{"formula": "AgAu", "sg": "P-6m2", "case": "(11-20) surface, d_slab = 8.8 Å", "xc": "PBE", "remark": "doubtful", "DOS near EF (about ±0.2 eV) [states/eV per atom]": 0.224}
{"formula": "Pd2LaSb2", "sg": "P4/nmm", "case": "(100) surface, d_slab = 6.9 Å", "xc": "PBEsol", "remark": "doubtful", "DOS near EF (about ±0.2 eV) [states/eV per atom]": 0.519}
{"formula": "ordered Hf0.5Ti0.5Si", "sg": "Pmc2_1", "case": "(010) surface, d_slab = 5.1 Å", "xc": "vdW-DF-cx", "DOS near EF (about ±0.2 eV) [states/eV per atom]": 1.057}
{"formula": "ordered AlAs0.5Sb0.5", "sg": "Cm", "case": "(010) surface, d_slab = 10.6 Å", "xc": "PBEsol", "DOS near EF (about ±0.2 eV) [states/eV per atom]": 0.451}
{"formula": "NiZr2", "sg": "I4/mcm", "case": "(101) surface, d_slab = 4.0 Å", "xc": "PBEsol", "DOS near EF (about ±0.2 eV) [states/eV per atom]": 1.177}
{"formula": "rhombohedral bismuth", "sg": "R-3m", "case": "(11-20) surface, d_slab = 11.5 Å", "xc": "optB88-vdW", "remark": "doubtful", "DOS near EF (about ±0.2 eV) [states/eV per atom]": 0.109}
{"formula": "AlIn2P2Sb", "sg": "I4mm", "case": "(100) surface, d_slab = 3.7 Å", "xc": "PBE", "remark": "doubtful", "DOS near EF (about ±0.2 eV) [states/eV per atom]": 0.333}
{"formula": "Co2PdSi6", "sg": "P-3m1", "xc": "PBE", "DOS near EF (about ±0.2 eV) [states/eV per atom]": 0.261}
{"formula": "ordered Ta0.5Nb0.5N", "sg": "Imm2", "case": "(100) surface, d_slab = 4.4 Å", "xc": "PBE", "DOS near EF (about ±0.2 eV) [states/eV per atom]": 0.833}
{"formula": "CoNiB", "sg": "Fmmm", "case": "(110) surface, 5.4 Å film", "xc": "PBE", "DOS near EF (about ±0.2 eV) [states/eV per atom]": 1.041, "spin polarisation near the Fermi level [%]": -43.53, "largest local spin magnetic moment μ_spin [μB]": 1.182}
{"formula": "CoRuSi2", "sg": "P2_1", "xc": "PBEsol", "DOS near EF (about ±0.2 eV) [states/eV per atom]": 0.567, "spin polarisation near the Fermi level [%]": -13.13, "largest local spin magnetic moment μ_spin [μB]": 0.591}
{"formula": "ScMg2", "sg": "P6_3/mmc", "case": "(10-10) surface, d_slab = 11.1 Å", "xc": "PBEsol", "DOS near EF (about ±0.2 eV) [states/eV per atom]": 1.225}